Calculated properties

DFT-HSE06 run on Al2CuPd in P4/mmm, #123, neutral Cu vacancy, 32-atom host supercell, chemical potentials taken from the elemental phases (remark: doubtful: it includes the strain energy of another functional's geometry) finished: formation energy E_f = 0.51 eV
AM05 run on trigonal BaSi2, neutral interstitial K atom, Si-rich environment, 54 atoms per supercell (remark: doubtful: it includes the strain energy of another functional's geometry) finished: formation energy E_f = 2.79 eV
DFT-HSE06 run on Ge2K2O7Pb2 in P-3, #147, neutral O vacancy (4-fold site), 26-atom host supercell, chemical potentials taken from the elemental phases finished: formation energy E_f = 3.48 eV
DFT-PBEsol run on Pd12SbSc3 in P4/mmm, #123, neutral interstitial C atom, 32-atom host supercell, chemical potentials taken from the elemental phases finished: formation energy E_f = 1.51 eV
DFT-HSE06 run on Fe2GePY in I4mm, #107, neutral Y vacancy, 25-atom host supercell, chemical potentials taken from the elemental phases (remark: doubtful: it includes the strain energy of another functional's geometry) finished: formation energy E_f = 5.26 eV
DFT-PBEsol run on AsLa2Ni2P in P-6m2, #187, neutral Ni vacancy (next to 3 P), 24-atom host supercell, chemical potentials taken from the elemental phases finished: formation energy E_f = 1.00 eV
DFT-r2SCAN run on Cd5S4Se3Zn2 in R3m, #160, neutral Cd vacancy (site 5 of 5), 42-atom host supercell, chemical potentials taken from the elemental phases finished: formation energy E_f = 3.35 eV
DFT-PBEsol run on Mo2W5 in R-3m, #166, neutral W-on-Mo antisite, W-rich environment, 28 atoms per supercell finished: formation energy E_f = -0.01 eV
SCAN+rVV10 run on Se8VW3 in Pmm2, #25, neutral W vacancy (site 1 of 3), 24-atom host supercell, chemical potentials taken from the elemental phases finished: formation energy E_f = 3.34 eV
r2SCAN+SOC run on Ba2Zn3Ga4Sn in P-4m2, neutral Ga vacancy (site 2 of 3), 30-atom cell, from the pure elements (remark: doubtful: it includes the strain energy of another functional's geometry) finished: formation energy E_f = 0.93 eV
r2SCAN+D3(BJ)-ATM run on Cl4CsK2Rb in P2/m, #10, neutral Cl vacancy (next to 1 Cs, 3 K and 2 Rb), 32-atom host supercell, chemical potentials taken from the elemental phases finished: formation energy E_f = 4.94 eV
LAK run on Hf2PtS4Se2 in P3m1, neutral Se-on-S antisite (site 1 of 4), 36-atom cell, from the pure elements (remark: doubtful: it includes the strain energy of another functional's geometry) finished: formation energy E_f = 0.68 eV
DFT-HSE06 run on Pb2SnSrTe4 in P4/mmm, #123, neutral interstitial H atom, 32-atom host supercell, chemical potentials taken from the elemental phases (remark: doubtful: it includes the strain energy of another functional's geometry) finished: formation energy E_f = 1.25 eV
SCAN run on Bi3AsS3 in P21/m, neutral Bi vacancy (next to 1 As and 6 S), 28-atom cell, from the pure elements (remark: doubtful: it includes the strain energy of another functional's geometry) finished: formation energy E_f = 3.82 eV
DFT (LDA) run on Ca3Ga2Ge2 in Immm, neutral Ge vacancy, 35-atom cell, from the pure elements (remark: doubtful: it includes the strain energy of another functional's geometry) finished: formation energy E_f = 2.44 eV
BEEF-vdW run on Ge2HfNi3 in P63/mmc, #194, neutral Hf-on-Ni antisite (14-fold site), 36-atom host supercell, chemical potentials taken from the elemental phases (remark: doubtful: it includes the strain energy of another functional's geometry) finished: formation energy E_f = 0.92 eV
DFT-r2SCAN run on YNb3Fe8 in P3m1, neutral Nb vacancy (next to 12 Fe, 1 Nb and 3 Y), 36-atom cell, from the pure elements finished: formation energy E_f = 2.05 eV
DFT-r2SCAN run on Mn4Sb3Sn in P-6m2, #187, neutral Mn vacancy (next to 2 Mn and 6 Sb), 32-atom host supercell, chemical potentials taken from the elemental phases (remark: doubtful) finished: formation energy E_f = 0.97 eV
DFT-HSE06 run on InPtTh in P-62m, #189, neutral Pt-on-Th antisite, 27-atom host supercell, chemical potentials taken from the elemental phases (remark: doubtful: it includes the strain energy of another functional's geometry) finished: formation energy E_f = 2.54 eV
DFT-PBEsol run on FeNi5PdPt in P4/mmm, #123, neutral Pt vacancy, 32-atom host supercell, chemical potentials taken from the elemental phases finished: formation energy E_f = 1.48 eV
DFT-PBEsol run on FO4PV in P-1, #2, neutral P-on-vanadium antisite (site 2 of 2), 28-atom host supercell, chemical potentials taken from the elemental phases finished: formation energy E_f = 2.54 eV
r2SCAN+D4 run on AlGaIn6N8 in Cm, #8, neutral N vacancy (site 3 of 8), 32-atom host supercell, chemical potentials taken from the elemental phases finished: formation energy E_f = 3.31 eV
DFT (LDA) run on GeHfO8Sn2 in Cm, #8, neutral O vacancy (site 1 of 8), 36-atom host supercell, chemical potentials taken from the elemental phases (remark: doubtful: it includes the strain energy of another functional's geometry) finished: formation energy E_f = 4.52 eV
r2SCAN+rVV10 run on LiZrMn2Se6 in P-3m1, neutral Se-on-Mn antisite, 30-atom cell, from the pure elements finished: formation energy E_f = 2.69 eV
DFT-PBEsol run on Ni12P5 in P-1, #2, neutral P self-interstitial, P-rich environment, 34 atoms per supercell finished: formation energy E_f = 2.07 eV
DFT (LDA) run on As8Ga5In3 in Fmm2, #42, neutral In vacancy (site 1 of 2), 32-atom host supercell, chemical potentials taken from the elemental phases (remark: doubtful: it includes the strain energy of another functional's geometry) finished: formation energy E_f = 3.23 eV
DFT-r2SCAN run on Pd6ScTi in P4/mmm, #123, neutral Pd vacancy (next to 8 Pd and 4 Ti), 32-atom host supercell, chemical potentials taken from the elemental phases finished: formation energy E_f = 1.96 eV
SG4 run on La2RuSi in R3m, neutral B interstitial, 28-atom cell, from the pure elements (remark: doubtful: it includes the strain energy of another functional's geometry) finished: formation energy E_f = 0.77 eV
DFT-HSE06 run on Ir2Nb3Ru7 in P-4m2, #115, neutral Ir vacancy, 48-atom host supercell, chemical potentials taken from the elemental phases (remark: doubtful: it includes the strain energy of another functional's geometry) finished: formation energy E_f = 3.62 eV
DFT-HSE06 run on Al7CuY2 in P4mm, #99, neutral Al-on-Y antisite (next to 16 Al), 30-atom host supercell, chemical potentials taken from the elemental phases (remark: doubtful: it includes the strain energy of another functional's geometry) finished: formation energy E_f = 3.10 eV
DFT-PBEsol run on Pb3SSe2 in P-1, #2, neutral Pb vacancy (site 1 of 4), 24-atom host supercell, chemical potentials taken from the elemental phases finished: formation energy E_f = 2.22 eV
DFT-PBEsol run on Ag4Au5Zn4 in P-1, #2, neutral Au-on-Ag antisite, 26-atom host supercell, chemical potentials taken from the elemental phases finished: formation energy E_f = -0.14 eV